{"formula": "low-density non-crystalline InGaZnO4 (mass density 5.53 g/cm³)", "case": "In atom (neighbours O at 2.10, 2.12, 2.14, 2.22, 2.36 and 2.46 Å; nearest metal Zn at 3.07 Å; 3.0 Å from the defect) at an O vacancy (charge +2; the missing O was bonded to 2 In and 1 Ga; nearest metals In at 2.5 Å, Ga at 3.0 Å, In at 3.0 Å, Zn at 3.1 Å and In at 3.3 Å)", "xc": "r²SCAN", "remark": "not checked against measurements; a learned potential made the glass; without the cell's charged background, about 0.2 eV higher per unit of positive charge; with the core hole its sign may differ", "initial-state In 1s binding-energy shift (relative to its element's mean in the defect-free film) [eV]": 0.16, "initial-state In 1s binding-energy shift (relative to the same atom without the defect) [eV]": 0.42}
{"formula": "amorphous oxide with a metal composition of In:Ga:Zn = 10:1:1", "case": "In atom (with a share of the trapped electrons; neighbours O at 2.10, 2.12, 2.20, 2.30 and 2.39 Å; nearest metal In at 3.15 Å; 2.09 Å from the defect) at an O vacancy (charge 0; the missing O was bonded to 3 In; nearest metals In at 1.7 Å, In at 2.1 Å, In at 2.1 Å, In at 3.1 Å and In at 3.6 Å)", "xc": "r²SCAN", "remark": "not checked against measurements; a learned potential made the glass; with the core hole its sign may differ", "initial-state In 1s binding-energy shift (relative to its element's mean in the defect-free film) [eV]": 0.51, "initial-state In 1s binding-energy shift (relative to the same atom without the defect) [eV]": 0.51}
{"formula": "amorphous oxide with a metal composition of In:Ga:Zn = 5:1:3", "case": "In atom (bonded to 6 O; 2.60 Å from the defect) at interstitial H (charge +1; as a hydroxyl; nearest metals In at 2.3 Å, In at 2.5 Å, In at 2.6 Å, Ga at 2.6 Å and In at 3.2 Å)", "xc": "r²SCAN", "remark": "not checked against measurements; a learned potential made the glass; without the cell's charged background, about 0.2 eV higher per unit of positive charge; with the core hole its sign may differ", "initial-state In 1s binding-energy shift (relative to its element's mean in the defect-free film) [eV]": 0.14, "initial-state In 1s binding-energy shift (relative to the same atom without the defect) [eV]": 0.35}
{"formula": "amorphous In-Ga oxide (In:Ga = 3:1)", "case": "In atom (bonded to 5 O and 1 H; to 6 O without the defect; 2.16 Å from the defect) at an O vacancy holding one H (charge +1; as H on metal; the missing O was bonded to 4 In; nearest metals In at 2.0 Å, In at 2.4 Å, In at 2.5 Å, In at 2.6 Å and In at 3.2 Å)", "xc": "r²SCAN", "remark": "not checked against measurements; a learned potential made the glass; without the cell's charged background, about 0.2 eV higher per unit of positive charge; with the core hole its sign may differ", "initial-state In 1s binding-energy shift (relative to its element's mean in the defect-free film) [eV]": -0.25, "initial-state In 1s binding-energy shift (relative to the same atom without the defect) [eV]": 0.28}
{"formula": "amorphous oxide with a metal composition of In:Ga:Zn = 3:1:1", "case": "In atom (bonded to 6 O; 2.74 Å from the defect) at interstitial H (charge -1; as a hydroxyl; nearest metals In at 2.5 Å, In at 2.6 Å, In at 2.7 Å, Zn at 2.8 Å and In at 2.8 Å)", "xc": "r²SCAN", "remark": "not checked against measurements; a learned potential made the glass; metals trap two of the electrons, and in HSE06 such forms are almost never as stable as charge +1; includes a lasting rearrangement of the glass; without the cell's charged background, about 0.2 eV higher per unit of positive charge; with the core hole its sign may differ", "initial-state In 1s binding-energy shift (relative to its element's mean in the defect-free film) [eV]": 0.17, "initial-state In 1s binding-energy shift (relative to the same atom without the defect) [eV]": -0.08}
{"formula": "amorphous oxide with a metal composition of In:Ga:Zn = 2:1:1", "case": "In atom (bonded to 6 O; 2.22 Å from the defect) at an O vacancy (charge +2; the missing O was bonded to 3 In and 1 Zn; nearest metals In at 2.2 Å, In at 2.2 Å, In at 2.4 Å, Zn at 2.9 Å and In at 3.6 Å)", "xc": "r²SCAN", "remark": "not checked against measurements; a learned potential made the glass; includes a lasting rearrangement of the glass; without the cell's charged background, about 0.2 eV higher per unit of positive charge; with the core hole its sign may differ", "initial-state In 1s binding-energy shift (relative to its element's mean in the defect-free film) [eV]": 0.21, "initial-state In 1s binding-energy shift (relative to the same atom without the defect) [eV]": 0.49}